DFT results

When Al₂InO₆Sc (R3, No. 146) is calculated with PBEsol, the enthalpy of mixing ΔH_mix from the R32 end members InAlO₃ and ScAlO₃ is -0.740 meV per atom.